## amorphous indium-zinc oxide (2:1 In:Zn), In atom (bonded to 5 O and 1 H; to 5 O without the defect; 2.02 Å from the defect) at an O vacancy holding two H (charge 0; as two H on metals; the missing O was bonded to 4 In; nearest metals In at 2.1 Å, In at 2.2 Å, In at 2.7 Å, In at 3.0 Å and In at 3.5 Å)
HSE06 on r²SCAN geometries results
remark: such values missed their lab check, which had only other elements; a learned potential made the glass; the structure isn't a minimum in HSE06
¹¹⁵In NMR quadrupolar coupling parameter C_Q: -130 MHz

## Si-I, (F_{i}–Au_{Si}) defect complex, charge 0, spin 1, about Cs symmetry, nucleus: Si with 4 Si at 2.36 Å, 3.72 Å from the atom with the most spin, mean of 2 alike
PBEsol on HSE06 geometries results
remark: the ground state is unsure; the isotropic part lacks core polarization
isotropic part of the ²⁹Si hyperfine tensor: -5.94 MHz
A_dip(²⁹Si) (A∥ = A_iso + 2A_dip): -1.19 MHz

## bond scission in SiHCl* yielding SiH* + Cl* on Si-terminated HfSi(210) (axes chosen so that b < c < a)
harmonic transition-state theory on r²SCAN+rVV10//rev-vdW-DF2 results
remark: the same calculation in rev-vdW-DF2 missed its lab check on barriers
log10 of the forward rate constant in s⁻¹ at 200 °C: 11.3
log10 of the forward rate constant in s⁻¹ at 300 °C: 11.5
log10 of the forward rate constant in s⁻¹ at 400 °C: 11.7
lg(k_rev/s⁻¹) at 300 °C, site-normalised, unit coverages: 10.2

## amorphous-phase ZrO2, reaction Zr-O + HCl → Zr-Cl + H-O of one molecule with one Zr-O bond, at one 2.18 Å bond picked as typical, with the attacked Zr bonded to 7 O, and the leaving O to 3 Zr at angles of 102° and 103° to the bond, in the product
r²SCAN+rVV10 results
remark: a learned potential made the glass; other bonds change too; the molecule splits at another bond first; the attacked bond doesn't fully break
distance between the attacked Zr and the leaving O: 2.32 Å
distance of the molecule's chlorine atom from the attacked zirconium atom: 2.97 Å
separation of the migrating hydrogen from the molecule-derived chlorine: 4.17 Å
d(O_leaving–H_transferred): 0.97 Å